DFT results

grain-boundary Re in bcc W, S3 (111)[11̄0] symmetric tilt boundary, W substitutional site, 2.9 Å off the boundary plane, 1 solute/0.70 nm² | r²SCAN (remark: this method missed its lab check) | energy change on moving the solute from a substitutional site in bulk W to the segregation site: -0.16 eV